Within DFT-HSE06, a H_i center in Ag2Zr(SeO3)2F2 (space group Cmce, no. 64) is found to have an ε(−/+) − E_v of 2.86 eV and an E_c − ε(−/+) of 0.90 eV.
Within DD-RSH-CAM, an Ag_Cd center in AgCd2AlO4 (space group I-42m, no. 121) (remark: further charges may be stable) is found to have an ε(0/+) − E_v of 0.36 eV, an E_c − ε(0/+) of 2.10 eV, an ε(−/0) − E_v of 1.34 eV and an E_c − ε(−/0) of 1.11 eV.
A Co_i center in B-Ta2O5 was studied in DFT-HSE06 (remark: further charges may be stable), where its ε(3+/4+) − E_v equals 0.44 eV, its E_c − ε(3+/4+) equals 4.27 eV, its ε(2+/3+) − E_v equals 1.55 eV, its E_c − ε(2+/3+) equals 3.16 eV, its ε(+/2+) − E_v equals 3.71 eV and its E_c − ε(+/2+) equals 0.99 eV.
A Si_Ga center in SrGa2As2O7 (space group R32, no. 155) was studied in DD-RSH-CAM (remark: The perfect crystal gains by a distortion that a defect or a carrier set off in another calculation, so it is probably unstable at 0 K, and these numbers are for the undistorted form), where its ε(0/+) − E_v equals 5.39 eV and its E_c − ε(0/+) equals 1.70 eV.
A V_Ag center in Ag2InGaSe4 (space group I-4, no. 82) (site 2c at 0 0.5 0.25) was studied in DFT-HSE06, where its ε(−/0) − E_v equals 0.05 eV and its E_c − ε(−/0) equals 1.13 eV.
Within DD-RSH-CAM, Se vacancy in Cu2Al2Te3Se (space group C2) is found to have an ε(0/2+) − E_v of 0.32 eV, an E_c − ε(0/2+) of 2.16 eV, an ε(−/0) − E_v of 1.39 eV, an E_c − ε(−/0) of 1.10 eV, an ε(2−/−) − E_v of 1.79 eV and an E_c − ε(2−/−) of 0.70 eV.
An In_Cd center in Cd2OSe (space group I-42d, no. 122) was studied in r2SCAN with HSE06 band edges (remark: further charges may be stable), where its ε(0/+) − E_v equals 0.83 eV and its E_c − ε(0/+) equals 0.01 eV.
Within DFT-HSE06, a V_H center in CdC4N2H4Cl2 (space group C2/m, no. 12) is found to have an ε(0/+) − E_v of 2.85 eV, an E_c − ε(0/+) of 1.00 eV, an ε(−/0) − E_v of 3.54 eV and an E_c − ε(−/0) of 0.30 eV.
An O_i center in NZP-type RbZr2(PO4)3 was studied in r2SCAN with HSE06 band edges, where its ε(0/+) − E_v equals 1.18 eV, its E_c − ε(0/+) equals 5.14 eV, its ε(−/0) − E_v equals 2.82 eV, its E_c − ε(−/0) equals 3.51 eV, its ε(2−/−) − E_v equals 3.69 eV and its E_c − ε(2−/−) equals 2.63 eV.
An O_i center in 2H delafossite CuAlO2 was studied in r2SCAN with HSE06 band edges (remark: further charges may be stable), where its ε(−/0) − E_v equals 2.11 eV, its E_c − ε(−/0) equals 1.39 eV, its ε(2−/−) − E_v equals 2.53 eV and its E_c − ε(2−/−) equals 0.96 eV.
A Ga_Zn center in ZnGa2Se4 (space group P-42m, no. 111) was studied in DD-RSH-CAM, where its ε(0/+) − E_v equals 2.58 eV and its E_c − ε(0/+) equals 0.02 eV.
An Yb_Ge center in GeS2 (space group P42/nmc, no. 137) was studied in DFT-HSE06 (remark: further charges may be stable), where its ε(−/0) − E_v equals 0.53 eV and its E_c − ε(−/0) equals 1.73 eV.